Computed values

r²SCAN gives P4 Sc2 Ti3 Zr3 in Pmm2 (superlattice period 1 + 1) an average distance from Zr to its 5 nearest neighbors of 2.695 Å.
r²SCAN gives Hf2Zr2RuRh3 in Cm (2 + 2 superlattice) an average distance from Zr to its 5 nearest neighbors of 2.755 Å and an average distance from Hf to its 5 nearest neighbors of 2.742 Å.